Computed values

| Formula | Case | Method | Remark | Result |
|---|---|---|---|---|
| AlH2(CH3O)* splitting into AlH2* and CH3O* on the (110) facet of D0₂₃-ZrAl3, Al-terminated | - | optB88-vdW//rev-vdW-DF2 | this method puts whole depositions too far uphill | surface reaction energy ΔE, each adsorbate in its own cell 0.29 eV |
| the reaction CCCH2CHC(O)O* → CCCH2CC(O)O* + H* on Ir(100) | - | rev-vdW-DF2 | not checked against measurements | surface reaction energy ΔE, each adsorbate in its own cell -0.23 eV |
| reaction Rh(CH2CHCHCH2)(Cp)* + O* → Rh(CH2CHCHCH)(Cp)* + OH* on Rh(100) | - | RPBE//rev-vdW-DF2 | this method puts whole depositions too far uphill; an adsorbate's ring lies on the surface, and has nearly left its metal | surface reaction energy ΔE, each adsorbate in its own cell -0.35 eV |
| CH2C* → CH2* + C* on Co/Si-terminated CoSi2(110) | - | optB88-vdW//rev-vdW-DF2 | not checked against measurements | surface reaction energy ΔE, each adsorbate in its own cell 0.23 eV |
| clean InAs(110) | etch step *InBr2 + Br2(g) → *InBr2-Br + Br (on 1 As), where Br is shared with In (Br2 splitting its Br-Br bond; once the site has reacted with 2 Br2), 1.57 nm² slab cell | r²SCAN+rVV10 | not checked against measurements | energy of reaction, separated reactants to product -2.95 eV |
| OH-terminated α-cristobalite SiO2(101) with 4.9 OH nm⁻² as single silanols | reaction O-AlMe(OiPr)* + H2O → O-AlMe(OH)* + iPrOH (co-reactant's ligand exchange; following O-H* + AlMe2(OiPr) → O-AlMe(OiPr)* + CH4; the grafted Al is bonded to one O and one OH of the surface), A_cell = 1.63 nm² | r²SCAN+rVV10 | not checked against measurements | net energy change from isolated reactants to isolated products 0.52 eV; energy of reaction ΔEr at the most favourable site studied (reactants and products both separated) 0.15 eV; reaction energy ΔEr before product desorption, referenced to the separated reactants -0.83 eV; desorption energy of the gas-phase product 1.36 eV |
| SiHBr3* → SiHBr2* + Br* on W(110) | - | r²SCAN+rVV10//rev-vdW-DF2 | not checked against measurements | surface reaction energy ΔE, each adsorbate in its own cell -3.29 eV |
| reaction (Cp)* → cyclo[CCHCHCHCH]* + H* on Si-terminated PtSi(011) (axes b < a < c) precovered with 15.8 Si per nm² | slab cell with a surface area of 1.58 nm² | optB88-vdW//rev-vdW-DF2 | not checked against measurements; the surface itself rearranges; the layer rearranges into a higher form than its reference, and a lower one may exist; an adsorbed state may be short-lived; the layer rearranges into a lower form than its reference; the search may have missed a lower arrangement of the layer | surface reaction energy ΔE, each adsorbate in its own cell -0.39 eV |